Task: estimate the r2SCAN+D3(BJ) result for Pb1 S1 Se1 Zn1 (P3m1, trigonal) (+1.5% uniaxial strain along [1-100]).
Answer: effective mass of electrons 0.13 m₀

Q: What does rVV10 give for Mo1 O6 W1 (P21/m, monoclinic)?
A: The effective mass of electrons is 0.60 m₀.

Task: estimate the PBE+D3 result for Al3 In1 P4 (P-43m, cubic).
Answer: effective mass of electrons 0.48 m₀

Q: What does PBEsol give for SnSiO4 (C2) (-0.75% uniaxial strain along [010])?
A: The effective mass of electrons is 0.64 m₀.

Task: estimate the rev-vdW-DF2 result for InScAsCl (R3m) (on the lattice of InGaAsCl).
Answer: effective mass of electrons 0.50 m₀

Task: estimate the PBEsol result for Mo1 O9 Te2 (P-3m1, trigonal) (at 3 GPa).
Answer: effective mass of electrons 0.24 m₀

Task: estimate the GLLB-SC result for Ga1 In1 Sc2 Se6 (R3, rhombohedral) (+1% biaxial strain in the (0001) plane).
Answer: effective mass of electrons 0.48 m₀

Task: estimate the PBE result for As1 Ca2 Rb1 Se1 (I-4m2, tetragonal).
Answer: effective mass of electrons 0.26 m₀

Q: What does LDA give for S3 Sb4 Se3 (Pm, monoclinic)?
A: The effective mass of electrons is 0.39 m₀.

Task: estimate the r2SCAN+D4 result for In2SSe2 (P3m1).
Answer: effective mass of electrons 0.25 m₀

Q: What does r2SCAN give for H8 In1 N4 Rb1 (P4/n, tetragonal) (+1.5% biaxial strain in the (001) plane)?
A: The effective mass of electrons is 0.43 m₀.

Q: What does r2SCAN give for Ba1 Cs1 I3 (Pnma, orthorhombic) (-1.5% uniaxial strain along [001])?
A: The effective mass of electrons is 0.99 m₀.

Q: What does PBE give for O6 Si2 Ti1 (C222, orthorhombic) (+1.5% biaxial strain in the (001) plane) (remark: doubtful)?
A: The effective mass of electrons is 3.20 m₀.

Q: What does PBEsol give for Br1 Cl3 In4 (P4/mmm, tetragonal) (remark: doubtful)?
A: The effective mass of electrons is 0.13 m₀.

Q: What does PBEsol give for Al2 Mn1 Te4 (Fmm2, orthorhombic)?
A: The effective mass of electrons is 0.69 m₀.

Task: estimate the PBEsol result for Na2 O3 Ta1 (C2/m, monoclinic).
Answer: effective mass of electrons 2.04 m₀

Q: What does PBE+D4 give for Bi2 Sb2 Se3 Te3 (R3m, rhombohedral) (-2% biaxial strain in the (0001) plane) (remark: doubtful: the gap is so narrow that the bands may be inverted)?
A: The effective mass of electrons is 0.27 m₀.

Task: estimate the PBEsol result for La2ScAlO6 (R-3) (+0.5% uniaxial strain along [1-100]) (remark: doubtful).
Answer: effective mass of electrons 2.36 m₀

Q: What does PBE give for Al1 Ga2 In1 O6 (R3, rhombohedral) (+1% biaxial strain in the (0001) plane)?
A: The effective mass of electrons is 0.22 m₀.

Q: What does PBEsol give for a two-dimensional crystal of Ga1 In1 S2?
A: The effective mass of electrons is 0.21 m₀.

Task: estimate the PBEsol result for Cd1 Mg1 Te3 Zn1 (P3m1, trigonal).
Answer: effective mass of electrons 0.10 m₀

Task: estimate the GLLB-SC result for Cd4SSe2Te (P3m1).
Answer: effective mass of electrons 0.10 m₀

Task: estimate the PBEsol+D3(BJ) result for a sheet of InGa5Te6 (+2.4% biaxial strain in its plane).
Answer: effective mass of electrons 0.21 m₀

Task: estimate the GLLB-SC result for InGa2Al3P6 (Pm) (remark: doubtful).
Answer: effective mass of electrons 0.42 m₀